First-principles data

Task: estimate the r2SCAN+rVV10 result for Me3In adsorbed on clean Co(0001) (coverage 1.19 per nm², reacted: split into InCH3 (on Co) and 2 × CH3 (on Co), 2 In-C bonds opened).
Answer: nonlocal dispersion component of E_ads -0.66 eV

Task: estimate the r2SCAN+rVV10 result for CF3COOH adsorbed on β-Si3N4(0001) with 6.0 NH2 and 6.0 NH per nm² (coverage 0.67 per nm², reacted: split into C2O2F3 (unbound) and H (on N), 1 O-H bond opened).
Answer: nonlocal dispersion component of E_ads -0.29 eV

Q: What does r2SCAN+rVV10 give for HBr on pristine rutile-type SnO2(110) (coverage 0.78 per nm², reacted: split into Br (on Sn) and H (on O), 1 Br-H bond opened)?
A: The nonlocal dispersion component of E_ads is -0.22 eV.

Q: What does r2SCAN+rVV10 give for SF6 adsorbed on bare cubic TaN(100), distorted (coverage 0.65 per nm², reacted: split into SF2 (on Ta) and 4 × F (on Ta), 4 S-F bonds opened) (remark: the thin slab distorts; the surface is metastable, as it has a lower form)?
A: The nonlocal dispersion component of E_ads is -0.42 eV.

Q: What does r2SCAN+rVV10 give for the F2/Si0.5Ge0.5(100) adsorption system, clean p(2×2) substrate with buckled dimers (coverage 0.82 per nm², reacted: split into 2 × F (on Si), 1 F-F bond opened) (remark: one random arrangement of the alloy)?
A: The nonlocal dispersion component of E_ads is -0.07 eV.

Q: What does r2SCAN+rVV10 give for F2/Si(111):H, with each top-layer Si bonded to a single H (coverage 0.87 per nm², reacted: split into 2 × F (on Si), 1 F-F bond opened)?
A: The nonlocal dispersion component of E_ads is -0.10 eV.

Q: What does r2SCAN+rVV10 give for PH3 on an otherwise clean Ta(110) surface (coverage 0.81 per nm², reacted: split into P (on Ta) and 3 × H (on Ta), 3 P-H bonds opened)?
A: The nonlocal dispersion component of E_ads is -0.26 eV.

Task: estimate the r2SCAN+rVV10 result for SiH2Cl2 on an otherwise clean Rh(111) surface (coverage 1.01 per nm², reacted: split into SiCl2 (on Rh) and 2 × H (on Rh), 2 Si-H bonds opened).
Answer: nonlocal dispersion component of E_ads -0.49 eV

Task: estimate the r2SCAN+rVV10 result for Br2 on the bare (010) surface of orthorhombic NiSi (Pnma, b the shortest lattice parameter) (coverage 0.89 per nm², reacted: split into 2 × Br (on Si), 1 Br-Br bond opened) (remark: the thin slab distorts; the surface is metastable, as it has a lower form).
Answer: nonlocal dispersion component of E_ads -0.29 eV

Q: What does r2SCAN+rVV10 give for 1,3-dimethylimidazol-2-ylidene adsorbed on α-cristobalite SiO2(101) with 4.9 single silanols per nm² (coverage 0.61 per nm², reacted: C5H9N2 (with H from the surface, unbound))?
A: The nonlocal dispersion component of E_ads is -0.38 eV.

Q: What does r2SCAN+rVV10 give for NH2 adsorbed on bare β-Ga2O3(010) (coverage 0.73 per nm², intact) (remark: the gap nearly closes, so it's sensitive to the cell and method; the surface is metastable, as it has a lower form)?
A: The nonlocal dispersion component of E_ads is -0.10 eV, the ΔE_ZPE on adsorption is 0.24 eV and the maximum harmonic frequency of the adsorbate is 3558 cm⁻¹.

Q: What does r2SCAN+rVV10 give for SiH4 on an otherwise clean Ni(111) surface (coverage 1.20 per nm², reacted: split into SiH3 (on Ni) and H (on Ni), 1 Si-H bond opened)?
A: The nonlocal dispersion component of E_ads is -0.30 eV.

Task: estimate the r2SCAN+rVV10 result for HBr adsorbed on the bare a-InGaZnO4 surface (a = amorphous) (coverage 0.86 per nm², reacted: split into Br (on Zn) and H (on O), 1 Br-H bond opened) (remark: one small patch, and a learned potential made the glass).
Answer: nonlocal dispersion component of E_ads -0.18 eV

Task: estimate the r2SCAN+rVV10 result for F2 adsorbed on hydroxylated hexagonal La2O3(0001), with 10.0 OH per nm² (coverage 0.83 per nm², reacted: split into 2 × F (on La), 1 F-F bond opened) (remark: one of several forms of this termination; the surface is metastable, as it has a lower form).
Answer: nonlocal dispersion component of E_ads -0.16 eV

Task: estimate the r2SCAN+rVV10 result for Br2 on TiN(111) with surface NH groups at full coverage in the next nitrogen lattice positions (coverage 1.08 per nm², reacted: split into Br (on Ti) and Br (unbound), 1 Br-Br bond opened) (remark: an idealized termination).
Answer: nonlocal dispersion component of E_ads -0.15 eV

Task: estimate the r2SCAN+rVV10 result for GeI4 adsorbed on bare Cu(111) (coverage 1.14 per nm², reacted: split into GeI (on Cu) and 3 × I (on Cu), 3 Ge-I bonds opened).
Answer: nonlocal dispersion component of E_ads -1.15 eV